First-principles data

According to r2SCAN meta-GGA, Sb substituting for Sn in Ti2Sn in P63/mmc (6.25% Sb) has a N(E) within ~0.4 eV of EF of 0.838 states/eV per atom.
At the HSE03 level, Ag3AuIn8 in P422 (remark: doubtful) shows a N(E) within ~0.4 eV of EF of 0.325 states/eV per atom.
At the r2SCAN meta-GGA level, Au_{Al} in aluminum diboride in P6/mmm (12.5% Au) shows a N(E) within ~0.4 eV of EF of 0.143 states/eV per atom.
At the MS-B86bl level, Hf_{i}^{0} in Hf3Fe2In in P4/mmm (24-atom cell) shows a N(E) within ~0.4 eV of EF of 0.594 states/eV per atom.
According to GGA-PBEsol, Sn_{i}^{0} in BaCuSn in P63/mmc (24-atom cell) (remark: doubtful: a label or description may not fit the structure that was computed) has a N(E) within ~0.4 eV of EF of 0.596 states/eV per atom.
At the r2SCAN meta-GGA level, V_{Pt}^{0} in NbMo5Pt2 in P-4m2 (32-atom cell) shows a N(E) within ~0.4 eV of EF of 0.978 states/eV per atom.
According to GGA-PBEsol, Sm_{La} in LaAg4Zn in F-43m (1 in 4) has a N(E) within ~0.4 eV of EF of 0.765 states/eV per atom, a spin polarization near the Fermi level of 38.29 %, a total magnetic moment per cell of 5.817 μB and a largest local magnetic moment (spin contribution) of 5.636 μB.
According to GGA-PBEsol, Ti5Nb5Si6 in Amm2 has a N(E) within ~0.4 eV of EF of 0.786 states/eV per atom.
According to GGA-PBEsol, a neutral Mo vacancy (next to 5 Se and 1 Te) in a sheet of ZrMo2Se4Te2 (27-atom cell) has a N(E) within ~0.4 eV of EF of 0.570 states/eV per atom.
At the HSE06 hybrid DFT level, V_{Y}^{0} in Mg3Y in Pm-3m (32-atom cell) (remark: doubtful) shows a N(E) within ~0.4 eV of EF of 0.641 states/eV per atom.
According to rev-vdW-DF2, Sr_{Ba} in BaNi3Ga2 in P-1 (1 in 4) has a N(E) within ~0.4 eV of EF of 0.682 states/eV per atom.
According to r2SCAN meta-GGA, Cu_{Ni} (site 1 of 4) in Co2PtNi9 in P4/mmm (11.1% Cu) has a N(E) within ~0.4 eV of EF of 1.087 states/eV per atom, a spin polarization near the Fermi level of -69.59 %, a total magnetic moment per cell of 9.597 μB and a largest local magnetic moment (spin contribution) of 1.976 μB.